Simulation summary

Crystal & Space group & Method & Net magnetic moment [μB per atom] \\
\hline
antimony sulfoiodide (SbSI) & R-3m & rev-vdW-DF2 & 0.00 \\
PtNbB & Pnma & r²SCAN & 0.00 \\
Mo3O5F & Pmn21 & GGA-PBE & 0.00 \\
AuLi$_5$O$_4$ & C2/m & r²SCAN & 0.00 \\